First-principles data

1. In1 Yb1 Zn1 in P63/mmc: r2SCAN modulus of elasticity in shear 38.3 GPa, Young modulus 93 GPa
2. Pt3Sn in I4/mmm: PBE modulus of elasticity in shear 45 GPa, Young modulus 124 GPa